Task: estimate the PET-MAD-S 1.6 (machine-learned potential) result for rock-salt titanium(III) nitride ((111) biaxial strain, ε_∥ = +2%, ε_⊥ = 0).
Answer: min. optical phonon freq. at Γ (imag. as negative) 494.9 cm^-1

Task: estimate the DFT (r2SCAN) result for CoCu2In2 (P3m1) (at 16 GPa) (remark: doubtful).
Answer: min. optical phonon freq. at Γ (imag. as negative) 113.0 cm^-1

Task: estimate the DFT (PBEsol) result for LaLuY2O6 (Pm) (+1% uniaxial strain parallel to [100]).
Answer: min. optical phonon freq. at Γ (imag. as negative) 80.43 cm^-1, mean clamped-ion dielectric constant 4.640 and directionally averaged long-wavelength refractive index 2.154

Q: What does DFT (PBEsol) give for VNi3Se4 (P-43m)?
A: The min. optical phonon freq. at Γ (imag. as negative) is 76.81 cm^-1.

Task: estimate the DFT (r2SCAN) result for Sr2Bi2O7 (Imma) (+0.5% (010) biaxial strain).
Answer: min. optical phonon freq. at Γ (imag. as negative) 55.96 cm^-1

Task: estimate the DFT (r2SCAN) result for Ba5SSe4 (Immm) (+1.6% uniaxial strain along [010]).
Answer: min. optical phonon freq. at Γ (imag. as negative) 50.08 cm^-1, mean clamped-ion dielectric constant 4.655 and directionally averaged long-wavelength refractive index 2.158

Task: estimate the DFT (PBEsol) result for Sr6S5Se (C2/m).
Answer: min. optical phonon freq. at Γ (imag. as negative) 97.01 cm^-1, mean clamped-ion dielectric constant 4.942 and directionally averaged long-wavelength refractive index 2.223

Task: estimate the DFT (PBEsol) result for Ir3Sn2Pb (R32).
Answer: min. optical phonon freq. at Γ (imag. as negative) 52.43 cm^-1

Q: What does DFT (r2SCAN) give for SrIn4Bi2 (C2/m)?
A: The min. optical phonon freq. at Γ (imag. as negative) is 25.71 cm^-1.

Q: What does MACE-MPA-0 (machine-learned potential) give for AgNiSn (P4/nmm)?
A: The min. optical phonon freq. at Γ (imag. as negative) is 59.06 cm^-1.

Q: What does DFT (r2SCAN) give for Cd2SnPbGe2P2As2 (P1) (+0.8% (100) biaxial strain)?
A: The min. optical phonon freq. at Γ (imag. as negative) is 37.42 cm^-1.

Q: What does PET-OMAD-S (machine-learned potential) give for VW (Fd-3m) (on the lattice of TaW)?
A: The min. optical phonon freq. at Γ (imag. as negative) is 142.4 cm^-1.

Q: What does HISS give for SrCr2C2 (I4/mmm) (remark: doubtful)?
A: The min. optical phonon freq. at Γ (imag. as negative) is 48.29 cm^-1.

Task: estimate the PET-OMAD-S (machine-learned potential) result for Ag5AuIn2 (I4/mmm).
Answer: min. optical phonon freq. at Γ (imag. as negative) 52.92 cm^-1

Q: What does MACE-MPA-0+D3(BJ) (machine-learned potential) give for Zn2GeTe4 (I-42m)?
A: The min. optical phonon freq. at Γ (imag. as negative) is 52.32 cm^-1.

Q: What does PET-MAD-S 1.6 (machine-learned potential) give for Cu2Al (C2/m) (on the lattice of Ag2Al)?
A: The min. optical phonon freq. at Γ (imag. as negative) is 52.76 cm^-1.